Simulation summary

[RPA@r2SCAN] HgCoS2 in R-3m (remark: doubtful: it includes the strain energy of another functional's geometry): formation energy per atom = -0.28 eV per atom
[PBEsol] YLiGa in C2/m: formation energy per atom = -0.40 eV per atom